DFT results

wurtzite gallium(III) nitride (P6₃mc), sodium substitutional on gallium (NaGa), M_tot = 1 μ_B at q = -1, M_tot = 0 μ_B at q = -2 by HSE06 hybrid DFT → ΔQ in the one-dimensional configuration coordinate diagram (-1/-2) 1.64 amu^½ Å, largest single-atom relaxation between charge states -1 and -2 0.10 Å
near-interface oxygen vacancy in a-Al₂O₃/a-InGa₃Zn₂O₈, 4.9 Å from interface 1 in a-InGa₃Zn₂O₈, coordinated by 1 Ga, 1 In and 1 Zn by HSE06 hybrid DFT (remark: one site in one model; the glass itself may hold the carrier; a lower structure may be missing; this method missed its lab check; includes rebonding) → ΔQ = (Σ mi ΔR_i²)^½ between charge states +2 and 0 9.6 amu^½ Å